Computed values

Ca6SiBi2 (space group P-62m) by r2SCAN+rVV10 → magnetic moment 0.2 μB/atom